Computed values

With r2SCAN+rVV10, we obtain for the etch step (*O)2SiF2 + HF(g) + HF(g) → (*O)SiF3 + *OH + HF(g) (HF breaking the Si-O back bond, with a second HF as the proton's relay; once the site has reacted with 1 HF) on amorphous SiO2 with 4.1 OH per nm² (at a site where one Si atom starts bonded to F at 1.57, F at 1.58, O at 1.59, O at 1.61 Å, 1.45 nm² cell) (remark: one patch of a glass that a learned potential made; one site of one small amorphous model; the surface is metastable, as it has a lower form) a q_Bader(Si, reacting atom) at the TS of 3.38 e and a q_Bader(O, reacting atom) at the TS of -1.60 e.
With CCSD(T)//ωB97X-D3(BJ), we obtain for the gas-phase dissociative electron attachment e⁻ + GeH(OH) → GeH⁻ + OH (remark: not checked against measurements) a 0 K thermochemical threshold energy of 3.14 eV.
Calculations on an isolated [100] nanowire with a diameter of 0.8 nm, made of MoSi2 [#139] (12 atoms per unit cell, composition Mo4Si8, competing magnetic state with local moments up to 0.18 μ_B summing to 0.26 μ_B) with DFT (r2SCAN) yield a ΔE per 12-atom cell with respect to the non-spin-polarized state of -0.002 eV.
With r2SCAN+rVV10, we obtain for a gain peak (mostly the Ge-H stretch of GeH bonded to Ge and two Si) in the infrared difference spectrum (after less before, reacting groups only, field normal to the surface, 20 cm-1 line width) of the step H* + H* → H2(g) (with one atom from each of two neighbouring top atoms that aren't dimerised (GeH-H and GeH-H); each site atom also has an outer H) on H-covered Si(001)-2×1 (2.4 nm² cell) (remark: the product may have lower forms) a ν̃_harm of 2076 cm⁻¹.